Computed values

Formula & Case & Method & Remark & Result \\
\hline
CdMe2 adsorbed on α-cristobalite SiO2(101) with 4.9 single silanols per nm² & adsorbed as the whole molecule, 0.61 per square nanometre & ωB97M-V//r2SCAN+rVV10 & the same calculation in r2SCAN+rVV10 missed its lab check & E$_{ads}$ (negative for stable adsorption) -0.57 eV \\
acetylacetone (enol) adsorbed on amorphous Al2O3 with 7.2 F per nm² & adsorbed as the whole molecule, 0.90 per square nanometre & ωB97M-V//r2SCAN+rVV10 & not checked against measurements; one small patch, and a learned potential made the glass; the surface is metastable, as it has a lower form & E$_{ads}$ (negative for stable adsorption) -2.03 eV \\
Pt(111) + 8.4 F nm⁻² (terrace) & etch step *PtF3 + *F → PtF4(g) (the Pt is an adatom, and takes F from the terrace), A = 1.07 nm² per surface cell & rev-vdW-DF2//r2SCAN+rVV10 & not checked against measurements; the open-shell product is less sure & E$_{des}$ of the gaseous product 1.95 eV; desorption energy of the gas-phase product from its most stable adsorbed configuration found 2.13 eV \\
the reaction SiH3SiH* → SiH3* + SiH* on Si-terminated NiSi2(111) & - & harmonic transition-state theory on rev-vdW-DF2 & this method missed its lab check on barriers & log10(k$_f$/s⁻¹) at 200 °C 9.7; log10(k$_f$/s⁻¹) at 300 °C 10.2; log10(k$_f$/s⁻¹) at 400 °C 10.6; log10 of the reverse rate constant in s⁻¹ at 300 °C, per site at unit coverages 7.5 \\
β-Si$_3$N$_4$(0001) surface with 6.0 NH$_2$ and 6.0 NH groups per nm² & C atom (bonded to O and 2 C) of intact adsorbed hexafluoroacetylacetone (enol), areal coverage of 0.67 per square nanometer & r2SCAN+rVV10 & at best metastable, as a reacted form is lower & interatomic distance between bonded C and O atoms 1.28 Å; shortest C–C bond length 1.37 Å; max. C-C bond distance 1.53 Å; z − z(top heavy atom of the adsorbate-free surface) 2.4 Å \\
polar orthorhombic (Pca21) Hf0.5Zr0.5O2 with Ge on 6.25% of the cation sites & clamped to the polar phase's (001) plane at -3% biaxial strain, in its own lowest orientation, one quasi-random Hf15Zr15Ge2O64 cell & r2SCAN+rVV10 & not checked against measurements & ΔE vs. polar Pca21 film -51.5 meV per formula unit \\
HfO2/SiO2 on Si(110) & Si dangling bond (backed by three Si, a centre of the Pb family) (charge 0; spin moment 1 μB; 0.8 Å into the Si from the Si/SiO2 interface at the channel's upper face; nearest its centre are Si at 0.0 Å, Si at 2.3 Å and Si at 2.3 Å) in a stack & PBEsol on HSE06 geometries & atoms' shifts narrowly missed their lab check; one small model of the interface & mean defect-induced chemical shift of the silicon 2p binding energy (initial state, 2 atoms at 3.7 Å from the defect centre) -0.01 eV; mean defect-induced chemical shift of the silicon 2p binding energy (initial state, 2 atoms at 3.8 Å from the defect centre) 0.01 eV; defect-induced Si 2p core-level binding-energy shift without final-state effects, for an individual atom 3.9 Å from the defect centre 0.01 eV; defect-induced O 1s core-level binding-energy shift without final-state effects, for an individual atom 4.0 Å from the defect centre 0.00 eV; defect-induced Si 2p core-level binding-energy shift without final-state effects, for an individual atom 4.0 Å from the defect centre -0.01 eV; defect-induced Si 2p core-level binding-energy shift without final-state effects, for an individual atom 4.1 Å from the defect centre 0.00 eV \\
bare Ru(0001) & reaction Hf(NMe2)4 → C8H23HfN4* + H* (by C-H scission; Hf(NMe2)4 = tetrakis(dimethylamido)hafnium) at a full inhibitor layer of 1,3-dimethylimidazol-2-ylidene (bound by IMe → C5H7N2* + ½ H2; 3.8 per nm²), 1.57 nm² cell & r2SCAN+rVV10 & not checked against measurements; a higher saddle may lie on the way & transition-state level, with the zero of energy at the separated reactants 2.26 eV; activation barrier from the adsorbed state 3.00 eV; inhibitor-induced shift in transition-state energy (inhibited minus uninhibited surface, each at its best site) 5.84 eV \\
complex stacking fault on (1 1 1) with displacement vector 1/6[1 1 -2] in L12 Al3Li & - & r2SCAN + Landauer transport & this method missed its lab check on pure metals' clean boundaries & specific resistance (resistance × area) 0.335 fΩ m²; average reflection probability R 23.2 %; Landauer conductance per unit cross-sectional area 0.6908 ×10¹⁵ S/m² \\
baddeleyite-type hafnia & N–H defect pair (N$_\text{i}$–H$_\text{i}$), spin-polarized, total moment 0 μB at charge state +2 and 1 μB at charge state +1, not the lowest-energy structure but a metastable one at charge state +1 & DD-r2SCAN & one charge is never the lowest (negative U); such values missed their lab check & E$_{abs}$ for electron photoemission to the conduction band from q = +1 (vertical) 2.26 eV \\
amorphous SiO$_2$ film on amorphous InGaZnO$_4$ & O atom (bonded to 1 Si at 1.62 Å and 1 In at 2.09 Å with an angle of 125°; 0.8 Å into the amorphous InGaZnO4 from the interface) in a stack & HSE06 ΔSCF & atoms' shifts narrowly missed their lab check; one small model of the interface & O 1s core-level shift with respect to the mean binding energy in the a-InGaZnO$_4$ interior 0.42 eV \\
gas-phase protolysis Ir(MeCp)(cod) + CH3OH → Ir(CH3O)(cod) + MeCpH & MeCpH: 1-methylcyclopentadiene, cod: 1,5-cyclooctadiene & r2SCAN-D4//ωB97X-D3(BJ) & the same calculation in ωB97M-V missed its lab check on activation energies; the saddle lies below the separated products; part of the path wasn't followed, so the barrier may be higher & activation enthalpy at 298 K relative to the separated reactants on the singlet surface 70.9 kJ mol⁻¹ \\